Simulation summary

| Crystal | Case | Method | Remark | Harmonic normal-mode frequency [cm-1] | Harmonic wavenumber with deuterium substituted for hydrogen [cm-1] |
|---|---|---|---|---|---|
| α-cristobalite SiO2(101) with 4.9 single silanols per nm² | band of the antisymmetric O-H stretch of hydrogen-bonded OH2 bonded to La (one mode per cell) at the reacting site before the step La-O-H* + HfCl4 → La-O-HfCl3* + HCl (earlier: LaCp3 binds at O-H and loses Cp as CpH, then H2O replaces the grafted group's Cp with OH, releasing CpH (twice)), 1.6 nm² cell | r2SCAN+rVV10 | such values missed their lab check in r2SCAN+rVV10; other bonds also changed, which the equation doesn't show | 3675 | 2691 |